Simulation summary

When a Ga atom (bonded to 4 O; to 5 O without the defect; 3.22 Å from the defect) at an O vacancy holding one H (charge -1; as H on metal; the missing O was bonded to 1 In, 1 Ga and 1 Zn; nearest metals Ga at 1.8 Å, Zn at 2.1 Å, In at 2.6 Å, Zn at 2.7 Å and Zn at 3.3 Å) in amorphous InGaZnO4 is calculated with r²SCAN (remark: not checked against measurements; a learned potential made the glass; it may ionize in a larger cell; metals trap two of the electrons, and in HSE06 such forms are almost never as stable as charge +1; includes a lasting rearrangement of the glass; without the cell's charged background, about 0.2 eV higher per unit of positive charge; with the core hole its sign may differ), the Ga 1s XPS binding energy shift (initial-state approximation) referenced to the mean of all Ga sites in the defect-free film is 0.24 eV and the Ga 1s binding energy shift in the initial-state approximation, relative to the same atom without the defect is 0.33 eV.